Calculated properties

compound; system; method; remark; ground-state Bader charge of Al [e]; net Bader charge of the core-ionized aluminum atom, core-hole charge included [e]
amorphous Al2O3 surface with F at an areal density of 7.2 atoms/nm²; "surface Al atom (bonded to 2 F and 2 O; 1.0 Å below the surface's top heavy atom)"; r²SCAN on r²SCAN+rVV10 geometries; "one small patch, and a learned potential made the glass; the surface is metastable, as it has a lower form"; 2.50; 3.00